Computed values

## InGaZnO4 (amorphous, quench rate = 270 K/ps), Ga atom (bonded to 4 O; 3.48 Å from the defect) at interstitial H (charge +1; as a hydroxyl; nearest metals Ga at 2.3 Å, Zn at 2.5 Å, Zn at 2.7 Å, In at 2.8 Å and In at 3.5 Å)
LAK on r2SCAN geometries results
remark: such values missed their lab check; a learned potential made the glass; includes a lasting rearrangement of the glass
quadrupole coupling C_Q of ⁷¹Ga: -16.1 MHz